Computed values

1. borophosphosilicate glass (BPSG) with 3 B and 2 P atoms per 14 Si atoms (Si28B6P4O75 cell), reaction P=O + H2 → P(H)-OH of one molecule with one P=O bond, at one 1.45 Å P=O bond picked for a low product, with the attacked P bonded to 4 O, and the double-bonded O to 1 P: rev-vdW-DF2 on r2SCAN+rVV10 geometries (remark: the same calculation in r2SCAN+rVV10 missed its lab check on reaction energies; the glass is a bond-switching model) reaction energy relative to the gas-phase molecule and the pristine glass (negative = exothermic) 0.32 eV
2. (111) face of bare platinum, ordered monolayer of the phosphonic acid C6H2F5O3P (R-PO(OH)2 → RPO3H* + ½ H2, R = pentafluorophenyl), surface density 3 molecules per nm², 1 in each cell: rev-vdW-DF2 (remark: this kind of calculation missed its lab check) coating thickness t (highest atom of the surface before coating to highest atom of the monolayer, H ignored) 8.2 angstrom
3. F-43m InP with [B_In] = 1.2×10²¹ cm⁻³ (6.25% of In sites), periodic doping, neutral charge state, lattice vectors held at pristine r2SCAN+rVV10 values, SOC off: TASK on r2SCAN geometries (remark: not checked against measurements) CB group velocity divided by that of the pristine host, corrected for supercell folding and taken at the level one electron per impurity atom would reach 0.94, unfolded conduction-band spectral weight at the Fermi level expected for one electron per dopant 70 %, B character of the CB (at E_F for 1 e⁻ per dopant) 6.0 %, replaced-atom character of the undoped conduction band at the energy corresponding to a filling of one electron per dopant 3.3 %
4. non-crystalline In–Ga–Zn oxide with [In]:[Ga]:[Zn] = 2:3:1, O atom (bonded to 2 In and 2 Zn; 3.61 Å from the defect) at interstitial H (charge -1; as a hydroxyl; nearest metals Ga at 2.3 Å, Ga at 2.4 Å, In at 2.7 Å, In at 2.8 Å and In at 3.0 Å): DFT-r2SCAN (remark: not checked against measurements; a learned potential made the glass; metals trap two of the electrons, and in HSE06 such forms are almost never as stable as charge +1; includes a lasting rearrangement of the glass; without the cell's charged background, about 0.2 eV higher per unit of positive charge; with the core hole its sign may differ) initial-state oxygen 1s core-electron binding energy minus its mean value in the film without defects 0.14 eV, O 1s BE shift (initial state only, same atom, defective minus pristine) 0.49 eV
5. gallium mononitride, Cl in an interstitial position, +1 charge state, 1 × 10²⁰ defects per cm³, excluding scattering by free carriers, isotropic average: PBEsol (partly with r2SCAN force constants) + T-matrix and Boltzmann transport (remark: the same calculation in r2SCAN missed its lab check on dopants that give free carriers; the defect's scattering is probably a little low) 300 K lattice thermal conductivity with phonon MFPs boundary-limited to 20 nm 14.6 W/m-K, 300 K lattice thermal conductivity with phonon MFPs boundary-limited to 100 nm 28.5 W/m-K, 300 K lattice thermal conductivity with phonon MFPs boundary-limited to 1000 nm 44.5 W/m-K
6. N on Si's site near the interface of pseudomorphic Si0.75Ge0.25 on Si(001), interface 1, 2.4 Å into Si0.75Ge0.25, 4×Si coordination: DFT-HSE06 (remark: one site in one model; shallow levels aren't counted) equilibrium charge state with E_F = E_VBM of Si0.75Ge0.25 1 e, q(E_F = E_CBM), Si0.75Ge0.25 -1 e
7. gas-phase dissociative ionization e⁻ + Y(allyl)3 → Y(allyl)2 + allyl⁺ + 2 e⁻: r2SCAN-D4//ωB97X-D3(BJ) (remark: not checked against measurements) thermodynamic threshold (T = 0 K) 11.28 eV
8. CH3Br adsorbed on Mo/Si-terminated tetragonal MoSi2(110): rev-vdW-DF2 d(Br_ads–Mo_surf), shortest 2.72 angstrom, intramolecular C–H bond length of the adsorbed species 1.09 angstrom, intramolecular C–Br bond length of the adsorbed species 1.99 angstrom
9. alpha-aluminum(III) oxide (R-3c, no. 167), Tc substitutional on Al, charge 0, spin 1, about C1 symmetry, nucleus: Al with 6 O at 1.83 to 1.98 Å, 3.27 Å from the atom with the most spin: PBEsol on HSE06 geometries ²⁷Al quadrupolar coupling constant 2.26 MHz, integrated spin magnetization in the atom's Voronoi volume 0.005 electrons
10. amorphous In-Zn mixed oxide with a molar In-to-Zn ratio of 2:1, O atom (bonded to 3 In; 2.58 Å from the defect) at an O vacancy holding one H (charge +1; as H on metal; the missing O was bonded to 4 In; nearest metals In at 1.9 Å, In at 2.1 Å, In at 2.4 Å, In at 2.6 Å and In at 3.3 Å): LAK on r2SCAN geometries (remark: such values missed their lab check; a learned potential made the glass) electric quadrupole coupling constant C_Q of the O-17 nucleus 4.06 MHz
11. MoO2* scission to MoO* + O* on Si-terminated Mo3Si (110) precovered by 11.8 O nm⁻², periodic surface cell of 1.35 square nanometres: r2SCAN+rVV10//rev-vdW-DF2 (remark: the same calculation in rev-vdW-DF2 missed its lab check on clean surfaces' barriers; the layer has a lower arrangement that the search missed; the surface itself rearranges; the layer rearranges into a higher form than its reference, and a lower one may exist) change in transition-state energy from the clean surface, with both energies relative to the gas 0.27 eV
12. single Sn-for-Zr substitution 1.1 Å under the terminating Si plane of ZrSi2(021), setting with b > a > c, off-site relaxation of Sn: rev-vdW-DF2 vertical position of Sn above the clean surface's outermost atoms 0.89 angstrom, displacement Δr of Sn from its nominal lattice site 1.98 angstrom, nearest-neighbor Sn–Si distance 2.78 angstrom, partial charge on Sn from Bader analysis 0.39 e, maximal displacement magnitude among host atoms 0.31 angstrom
13. an O vacancy near the interface of SiO2 on Si(110), 2.6 Å into the amorphous SiO2 from interface 2, at a site bonded to 2 Si: DFT-r2SCAN (remark: one site in one model; a metastable level in HSE06; the carrier is trapped on other atoms nearby; its rebonding leaves an atom further out short of a bond; the same calculation in HSE06 missed its lab check) ε(+2/+1) − E_VBM, Si 0.00 eV
14. Si3H8 coadsorbed with a pre-existing C6H6 adlayer (1.7 per nm²) on Si-terminated C54-TiSi2(111), periodic surface cell of 1.82 square nanometres: rev-vdW-DF2 (remark: a pose with a barely broken bond is lower; an adsorbed state may be short-lived; it may split as it lands) d(H_ads–Ti_surf), shortest 2.04 angstrom, max. Si-H bond length (adsorbate) 1.53 angstrom, internal Si-Si bond length of the adsorbate 2.36 angstrom
15. the aqueous equilibrium [Zn(C3H4N2)2(H2O)4]²⁺ ⇌ [Zn(C3H4N2)2(OH)(H2O)]⁺ + 2 H2O + H⁺, ligand, in any protonation state: imidazole: PBE0-D3(BJ)/SMD//B3LYP-D4 with 12 explicit outer waters (remark: the same calculation in ωB97M-V/SMD missed its lab check; the method's mean absolute error on like measurements is 2.2 log units) acid dissociation constant (pKa) at 25 °C 2.3
16. 3C-SiC (F-43m), B on C's site next to N on C's site, 3C polytype, charge +1, spin 1/2, about Cs symmetry, nucleus: Si with 4 C at 1.88 to 1.90 Å, 4.76 Å from the atom with the most spin, mean of 2 alike: DFT-HSE06 integrated spin magnetization in the atom's Voronoi volume 0.012 electrons, spin-up minus spin-down p occupation in the atom's PAW sphere 0.007 electrons, atomic d spin population ρ_d (PAW sphere) 0.003 electrons
17. bare In0.5Ga0.5As (110) substrate, Cl atom (in Cl5Si2; bonded to Si; one of 5 alike) of reacted Si2Cl6 (split into Cl5Si2 (on As) and Cl (on Ga)), coverage 0.69 × 10¹⁴ cm⁻²: r2SCAN ΔSCF on r2SCAN+rVV10 geometries (remark: not checked against measurements; the alloy is an ordered stand-in; other products may be lower) Cl 2p3/2 binding energy shift relative to Cl bonded to Si in gas-phase Si2Cl6 -1.30 eV, initial-state contribution to the Cl 2p3/2 core-level shift relative to Cl bonded to Si in gas-phase Si2Cl6 -0.01 eV, final-state relaxation contribution to the Cl 2p3/2 chemical shift from chlorine bonded to silicon in the free Si2Cl6 molecule -1.29 eV
18. one Se atom on free-standing monolayer h-BN with a four-vacancy pore of one removed N and its three neighbours, its 6 rim atoms exchanged for O: r2SCAN+rVV10 (remark: barely checked against measurements; a site away from the opening is lower) atomic binding energy at the strongest binding site (free-atom reference, exothermic positive) 0.26 eV, energy relative to an adatom on the pristine sheet, at its deepest site 0.18 eV
19. Si0.5Ge0.5(100), with OH on each dimer's Si and H on its Ge, on alternate sides of the row, band of the Si-O stretch of OH bonded to Si (mixed with the bend of OH bonded to Si; motion of the slab's own bonds; the lower in wavenumber of 2 such; 4 modes per cell), 1.2 nm² cell: r2SCAN+rVV10 (remark: one random arrangement of the alloy) contribution of the assigned motion to the band 55 %
20. Cu3Al (Pmmn), free-standing 0.89 nm thick (001) film, with the a axis shorter than b, 8 atomic layers, both faces Al/Cu-terminated and cut 0.77 Å above the next Cu layer: DFT-r2SCAN relaxed d_1,2 (top layer = 1) 0.593 angstrom, relaxed d_2,3 (top layer = 1) 1.572 angstrom, relaxed d_3,4 (top layer = 1) 0.686 angstrom
21. AlSc (Pm-3m, no. 221), freestanding (111) thin film (t = 0.49 nm), 5 atomic planes, both outermost planes Al, [10-1] transport at 300 K: DFT-r2SCAN (remark: not checked against measurements; partly reconstructed from the ideal cut; magnetic here, unlike the bulk, perhaps spuriously; functionals differ widely on its moments) ballistic conductance per unit width at E − E_F = -0.2 eV 2.31 G₀/nm, ballistic conductance per unit width at E − E_F = -0.1 eV 2.61 G₀/nm, ballistic conductance per unit width at E − E_F = +0.1 eV 2.91 G₀/nm, ballistic conductance per unit width at E − E_F = +0.2 eV 3.45 G₀/nm
22. reaction CO* → C* + O* on Al-terminated D023-ZrAl3(110): r2SCAN+rVV10//rev-vdW-DF2 (remark: the same calculation in rev-vdW-DF2 missed its lab check; no saddle was found on the path) barrier along the proposed path, relative to the adsorbed reactant 0.34 eV, top of the proposed energy profile, with the gas-phase reactant as the zero of energy -0.72 eV
23. Y-O bond-breaking step in wet etching of Y2O3 (modeled by the Y(OH)F(H2O)-OY(OH)2(H2O) cluster) by liquid water, microsolvated by 3 additional waters, hydrolysis in pure water: ωB97M-V/SMD//B3LYP-D4 (remark: this method missed its lab check; the metal has fewer neighbors than in many solids, so may react far more easily than its film; the metal may hold too few waters; ωB97M-V's barriers on metals are below measured ones; forms with a further bridge, which can be much lower, were left out) continuum solvation component of the Gibbs free energy barrier at 25 °C -22.6 kJ mol⁻¹, ΔZPE term of the free-energy barrier ΔG‡ at 25 °C 0.1 kJ mol⁻¹
24. amorphous Ga2O3, Ga atom (neighbours O at 1.82, 1.84, 1.85 and 1.91 Å; nearest metal Ga at 2.89 Å; 3.97 Å from the defect) at an O vacancy holding one H (charge 0; as H on metal; the missing O was bonded to 3 Ga; nearest metals Ga at 1.8 Å, Ga at 2.3 Å, Ga at 2.8 Å, Ga at 3.1 Å and Ga at 3.6 Å): LAK on r2SCAN geometries (remark: not checked against measurements; a learned potential made the glass; the isotropic part lacks core polarization; this form is never the stable one in HSE06) a_iso for ⁶⁹Ga 235 MHz, smallest-magnitude principal value of the ⁶⁹Ga hyperfine tensor 227 MHz, ⁶⁹Ga hyperfine coupling A_yy (intermediate-magnitude principal value) 227 MHz, largest-magnitude ⁶⁹Ga A-tensor principal component 251 MHz